First-principles data

| compound | symmetry | case | functional | result |
|---|---|---|---|---|
| WF3 | C2/m, No. 12 | +0.8% isotropic strain within the (001) plane | HISS | calculated smallest direct gap 1.301 eV |
| MgYZr2C | P4/mmm, No. 123 | - | GGA-PBEsol | lowest optical phonon at the zone centre (negative if imaginary) 135.4 cm⁻¹; resistivity from phonons at 300 K (in the basal plane) 58.01 μΩ cm; resistivity from phonons at 300 K (along c) 38.24 μΩ cm; electron-phonon coupling constant λ 0.510; electrons' mean free path at 300 K 3.840 nm |
| Co2Fe3 | C2/m | -2.4% biaxial strain in the (001) plane | r²SCAN | longest distance from Fe to its first shell of neighbours 2.500 Å; strain normal to the (001) plane 1.720 % |
| ordered Sn0.25Si0.75O2 | Pmmm, No. 47 | at the lattice parameters of GeSi3O8 | HSE | calculated band gap 6.44 eV |